First-principles data

When TaAlN2 (space group P-6, hexagonal) is calculated with PET-OMat-S (machine-learned potential), the c44 is 0.60 GPa.
We ran SevenNet-0 (machine-learned potential) on Mo2Pt2Cu (space group I4mm) and found that its c44 is 75.37 GPa.
When Ga5P3Sb2 (space group R3m, rhombohedral) is calculated with PET-OMat-S (machine-learned potential), the c44 is 30.76 GPa, the Poisson's ratio (Voigt–Reuss–Hill average) is 0.254, the empirically predicted hardness H_V is 5.071 GPa, the longitudinal wave velocity of the polycrystalline aggregate is 4.673 km s⁻¹, the polycrystalline shear wave velocity is 2.683 km s⁻¹ and the elastic-constant Debye temperature T_D is 306.0 K.
When LiPb2ReO6 (space group Fm-3m) is calculated with DFT (PBEsol), the c44 is 54.72 GPa, the Poisson's ratio (Voigt–Reuss–Hill average) is 0.328, the longitudinal wave velocity of the polycrystalline aggregate is 4.123 km s⁻¹, the polycrystalline shear wave velocity is 2.084 km s⁻¹ and the elastic-constant Debye temperature T_D is 301.9 K.
We ran PET-OMAD-S+D3(BJ) (machine-learned potential) on In2SeS (space group P-6m2, hexagonal) and found that its c44 is 16.76 GPa.
As measured, SiC (P63mc) has a C44 of 168 GPa (6H, single crystal, 298 K, mixed polytype specimen, predominantly 6H), a Poisson's ratio of 0.16 (α (mainly 6H), ceramic, pressureless sintered with B, residual graphite, density 3.163 g/cm3, ultrasonic wave speeds), a Knoop hardness of 2480 kgf/mm² (6H) and a longitudinal speed of sound of 13260 m/s, or 13.26 km/s (6H, 300 K). As measured, SiC (phase not stated) has a transverse speed of sound of 7.27 km/s (approximate). We ran SevenNet-l3i5+D3(BJ) (machine-learned potential) on 6H-SiC (space group P63mc, hexagonal) (input structure in space group P63mc) and found that its c44 is 106.6 GPa, its relative energy vs. the wurtzite polymorph is -1.76 meV/atom, its Poisson's ratio (Voigt–Reuss–Hill average) is 0.259, its empirically predicted hardness H_V is 18.87 GPa, its longitudinal wave velocity of the polycrystalline aggregate is 10.88 km s⁻¹ and its polycrystalline shear wave velocity is 6.208 km s⁻¹.
When Sr2MoTiO6 (space group P4/mmm, tetragonal) is calculated with PET-OMat-S (machine-learned potential), the c44 is 71.07 GPa, the Poisson's ratio (Voigt–Reuss–Hill average) is 0.281, the longitudinal wave velocity of the polycrystalline aggregate is 7.005 km s⁻¹, the polycrystalline shear wave velocity is 3.865 km s⁻¹ and the elastic-constant Debye temperature T_D is 547.7 K.
When HfCo2Cu (space group P3m1, trigonal) is calculated with MACE-MPA-0 (machine-learned potential), the c44 is 27.08 GPa, the Poisson's ratio (Voigt–Reuss–Hill average) is 0.406, the longitudinal wave velocity of the polycrystalline aggregate is 3.663 km s⁻¹, the polycrystalline shear wave velocity is 1.456 km s⁻¹ and the elastic-constant Debye temperature T_D is 204.3 K.
We ran DFT (PBE) on Rb4Br3Cl (space group Pm-3m, cubic) and found that its c44 is 4.40 GPa.
We ran MACE-MPA-0 (machine-learned potential) on Bi2FeScO6 (space group R3, rhombohedral) and found that its c44 is 36.42 GPa, its Poisson's ratio (Voigt–Reuss–Hill average) is 0.324, its longitudinal wave velocity of the polycrystalline aggregate is 4.676 km s⁻¹, its polycrystalline shear wave velocity is 2.388 km s⁻¹ and its elastic-constant Debye temperature T_D is 333.1 K.
We ran CHGNet 0.3.0 (machine-learned potential) on Ni2SeO (space group P4/mmm, tetragonal) and found that its c44 is 15.48 GPa and its Poisson's ratio (Voigt–Reuss–Hill average) is 0.360.
We ran PET-OMAD-S (machine-learned potential) on Y3Sc2InN6 (space group P3m1) and found that its c44 is 100.4 GPa, its Poisson's ratio (Voigt–Reuss–Hill average) is 0.238, its longitudinal wave velocity of the polycrystalline aggregate is 7.342 km s⁻¹, its polycrystalline shear wave velocity is 4.305 km s⁻¹ and its elastic-constant Debye temperature T_D is 605.4 K.